crystal  case  method  shortest interfacial C–Ru bond, adsorbate C to surface Ru [Å]  longest C-H bond length in the adsorbate [Å]
CH3 adsorbed on Ru(10-15) precovered with 2.4 Me-amd per nm²  1.69 nm² cell, Me-amd: N,N'-dimethylacetamidinate  rev-vdW-DF2  2.25  1.13